First-principles data

formula	symmetry	functional	result
rhombohedral AgLi₃Se₂	R-3m	PET-MAD-S 1.6 (machine-learned potential)	elastic stiffness constant C11 66.30 GPa; elastic stiffness constant C12 37.78 GPa; elastic stiffness constant C13 14.19 GPa; elastic stiffness constant C33 78.34 GPa; elastic stiffness constant C44 -24.56 GPa
rhombohedral Al4C3	R-3m	r2SCAN meta-GGA	hole effective mass mh* harmonically averaged over directions 0.729 mₑ